Within B2GP-PLYP-D3(BJ)//ωB97X-D3(BJ), gas-phase negative ion formation via e⁻ + CF3SH → CF3S⁻ + H (parent molecule: trifluoromethanethiol) (remark: not checked against measurements) is found to have a thermochemical threshold energy at 0 K of 0.47 eV.
Within r2SCAN-D4//ωB97X-D3(BJ), the gas-phase ion-pair formation e⁻ + SO(OH)2 → S(OH)2⁺ + O⁻ + e⁻ (parent molecule: sulfurous acid) (remark: not checked against measurements) is found to have a thermochemical threshold energy at 0 K of 12.23 eV.
the gas-phase dissociative ionization e⁻ + WOBr → WBr⁺ + O + 2 e⁻ was studied in B2GP-PLYP-D3(BJ)//ωB97X-D3(BJ) (remark: not checked against measurements), where its thermochemical threshold energy at 0 K equals 15.47 eV.
the gas-phase electron-impact dissociative ionization C2F + e⁻ → C⁺ + CF + 2e⁻ (parent molecule: fluoroethynyl radical) was studied in r2SCAN-D4//ωB97X-D3(BJ) (remark: not checked against measurements), where its thermochemical threshold energy at 0 K equals 17.09 eV.
the gas-phase dissociative ionization e⁻ + AlH2(NMe3) → AlH(NMe3)⁺ + H + 2 e⁻ was studied in PBE0-D3(BJ)//ωB97X-D3(BJ) (remark: not checked against measurements), where its thermochemical threshold energy at 0 K equals 8.65 eV.
the gas-phase dissociative electron attachment e⁻ + SbCl2Br → SbClBr + Cl⁻ was studied in PBE0-D3(BJ)//ωB97X-D3(BJ) (remark: not checked against measurements), where its thermochemical threshold energy at 0 K equals -0.20 eV.
Within PBE0-D3(BJ)//ωB97X-D3(BJ), the gas-phase dissociative electron attachment e⁻ + Rh(OMe)2 → Rh(OMe)⁻ + OCH3 (remark: not checked against measurements; a ground state's spin is unsure) is found to have a thermochemical threshold energy at 0 K of 1.98 eV.
Within CCSD(T)//ωB97X-D3(BJ), the gas-phase ion-pair formation e⁻ + 1-C6H12 → CH3CH2CH2CHCHCH2⁺ + H⁻ + e⁻ (parent molecule: 1-hexene) (remark: not checked against measurements) is found to have a thermochemical threshold energy at 0 K of 10.20 eV.
Within B2GP-PLYP-D3(BJ)//ωB97X-D3(BJ), the gas-phase ion-pair formation e⁻ + Ti(OEt)4 → Ti(OEt)3⁺ + OEt⁻ + e⁻ (remark: not checked against measurements) is found to have a thermochemical threshold energy at 0 K of 8.82 eV.
Within B2GP-PLYP-D3(BJ)//ωB97X-D3(BJ), the reaction Co(CO)(NO)(PH3)(g) + e⁻ → Co(CO)(PH3)⁻(g) + NO(g) (remark: not checked against measurements; a ground state's spin is unsure; an electronic state is unsure; a structure keeps a stray imaginary mode) is found to have a thermochemical threshold energy at 0 K of 2.05 eV.
the gas-phase dissociative electron attachment e⁻ + n-C3F7OCH3 → CH3OCF2CFCF3⁻ + F (parent molecule: heptafluoropropyl methyl ether) was studied in B2GP-PLYP-D3(BJ)//ωB97X-D3(BJ) (remark: not checked against measurements), where its thermochemical threshold energy at 0 K equals 2.71 eV.
gas-phase negative ion formation via e⁻ + OsOCl2 → OsOCl⁻ + Cl was studied in PBE0-D3(BJ)//ωB97X-D3(BJ) (remark: not checked against measurements), where its thermochemical threshold energy at 0 K equals 1.59 eV.
the gas-phase dissociative ionization e⁻ + C2HF3 → CF2=CH⁺ + F + 2 e⁻ (parent molecule: trifluoroethylene) was studied in r2SCAN-D4//ωB97X-D3(BJ) (remark: a ground state's spin is unsure), where its thermochemical threshold energy at 0 K equals 15.03 eV.
Within B2GP-PLYP-D3(BJ)//ωB97X-D3(BJ), the gas-phase dissociative ionization e⁻ + GaO2 → GaO + O⁺ + 2 e⁻ (remark: not checked against measurements) is found to have a thermochemical threshold energy at 0 K of 16.83 eV.
the gas-phase dissociative electron attachment e⁻ + CrO2Cl(NH2) → CrOCl(NH2) + O⁻ was studied in CCSD(T)//ωB97X-D3(BJ) (remark: not checked against measurements; some of this molecule's thresholds have a large triples correction), where its thermochemical threshold energy at 0 K equals 3.60 eV.
the gas-phase ion-pair formation e⁻ + InHEt → InH⁻ + C2H5⁺ + e⁻ was studied in PBE0-D3(BJ)//ωB97X-D3(BJ) (remark: not checked against measurements), where its thermochemical threshold energy at 0 K equals 8.71 eV.
the gas-phase dissociative ionization e⁻ + PO2I → PO2⁺ + I + 2 e⁻ was studied in ωB97M-V//ωB97X-D3(BJ) (remark: not checked against measurements), where its thermochemical threshold energy at 0 K equals 12.91 eV.
the gas-phase dissociative electron attachment e⁻ + GaH(NMe3) → GaH⁻ + NMe3 was studied in PBE0-D3(BJ)//ωB97X-D3(BJ) (remark: not checked against measurements), where its thermochemical threshold energy at 0 K equals 0.41 eV.
Within PBE0-D3(BJ)//ωB97X-D3(BJ), the gas-phase DEA reaction WO2Cl2 + e⁻ → WO2Cl + Cl⁻ (remark: not checked against measurements) is found to have a thermochemical threshold energy at 0 K of 1.10 eV.
the gas-phase dissociative ionization e⁻ + GaMeI → GaMe + I⁺ + 2 e⁻ was studied in r2SCAN-D4//ωB97X-D3(BJ) (remark: not checked against measurements), where its thermochemical threshold energy at 0 K equals 12.35 eV.
Within r2SCAN-D4//ωB97X-D3(BJ), the gas-phase dissociative ionization e⁻ + TaH2F → TaHF⁺ + H + 2 e⁻ (remark: not checked against measurements) is found to have a thermochemical threshold energy at 0 K of 10.84 eV.
the gas-phase dissociative ionization e⁻ + Si(CF3)Cl2 → SiCl2⁺ + CF3 + 2 e⁻ was studied in r2SCAN-D4//ωB97X-D3(BJ) (remark: not checked against measurements), where its thermochemical threshold energy at 0 K equals 11.14 eV.
dissociative electron attachment to gas-phase CF3CH=CF2 giving H⁻ + CF3CCF2 (parent molecule: 1,1,3,3,3-pentafluoropropene) was studied in PBE0-D3(BJ)//ωB97X-D3(BJ) (remark: not checked against measurements), where its thermochemical threshold energy at 0 K equals 4.31 eV.
Within CCSD(T)//ωB97X-D3(BJ), the gas-phase dissociative electron attachment e⁻ + BOBr → BO⁻ + Br (remark: not checked against measurements) is found to have a thermochemical threshold energy at 0 K of 1.78 eV.
the gas-phase electron-impact dissociative ionization AlH2(OSiH3) + e⁻ → SiH3O⁺ (rearranged) + AlH2 + 2e⁻ was studied in B2GP-PLYP-D3(BJ)//ωB97X-D3(BJ) (remark: not checked against measurements), where its thermochemical threshold energy at 0 K equals 11.99 eV.
the gas-phase dissociative electron attachment e⁻ + TaMe3 → TaMe2⁻ + CH3 was studied in PBE0-D3(BJ)//ωB97X-D3(BJ) (remark: not checked against measurements; a ground state's spin is unsure), where its thermochemical threshold energy at 0 K equals 2.67 eV.
the gas-phase dissociative electron attachment e⁻ + TiCp2Me2 → TiCpMe2⁻ + Cp was studied in B2GP-PLYP-D3(BJ)//ωB97X-D3(BJ) (remark: not checked against measurements), where its thermochemical threshold energy at 0 K equals 3.12 eV.
Within B2GP-PLYP-D3(BJ)//ωB97X-D3(BJ), the gas-phase dissociative ionization e⁻ + Si(OMe)3(OAc) → Si(OMe)2(OAc)⁺ + OCH3 + 2 e⁻ (remark: not checked against measurements) is found to have a thermochemical threshold energy at 0 K of 10.53 eV.
Within ωB97M-V//ωB97X-D3(BJ), electron-impact ion-pair formation from gas-phase WO(OH)2 yielding WO(OH)⁺ and OH⁻ (remark: not checked against measurements) is found to have a thermochemical threshold energy at 0 K of 11.74 eV.
the gas-phase dissociative electron attachment e⁻ + SiMe(OEt)3 → Si(OEt)3⁻ + CH3 was studied in ωB97M-V//ωB97X-D3(BJ) (remark: not checked against measurements), where its thermochemical threshold energy at 0 K equals 2.65 eV.
the gas-phase dissociative ionization e⁻ + SbH2(OEt) → SbH(OEt)⁺ + H + 2 e⁻ was studied in CCSD(T)//ωB97X-D3(BJ) (remark: not checked against measurements), where its thermochemical threshold energy at 0 K equals 10.30 eV.
Within B2GP-PLYP-D3(BJ)//ωB97X-D3(BJ), the gas-phase ion-pair formation e⁻ + AlCl3(SMe2) → AlCl3⁻ + Me2S⁺ + e⁻ (remark: not checked against measurements) is found to have a thermochemical threshold energy at 0 K of 8.51 eV.